Computed values

Compound & Symmetry & Case & experimental value & Functional & Ionization potential [eV] \\
\hline
zinc-blende cadmium selenide (110) & - & 17.2 Å film & CdSe (phase not stated): ionisation energy 6.62 eV (single crystal, (110) face, 1x1 surface) & HSE06@PBE & 6.2 \\
Al$_2$GaP$_2$As (11$\bar{2}$0) & P3m1 & 5.9 Å film & - & HSE06+D3(BJ) & 5.9 \\
cubic BAs & F-43m & (110) surface, 6.7 Å film & - & DFT (PBEsol) & 5.3 \\
SnSi3 & Pmn21 & (100) surface, 6.0 Å film, hydrogen-capped & - & WC & 4.8 \\
TeSe (100) & C2 & 22.3 Å film & - & MS2 & 5.2 \\
NbSeSBr2 & C2/m & 2D sheet, 2 layers thick & - & HSE06@PBE & 5.8 \\
Ta$_2$O$_5$ (tantalum pentoxide) & C2/m & (001) slab, 10.3 Å film & - & HSE06@PBE & 7.4 \\
Na$_2$TaNbO$_6$ (11$\bar{2}$0) & R$\bar{3}$ & 5.5 Å film & - & DFT (PBEsol) & 6.0 \\